Simulation summary

compound; symmetry; method; calculated lowest direct band-gap energy E_dir [eV]
rock-salt MgS; Fm-3m; PBE0; 5.430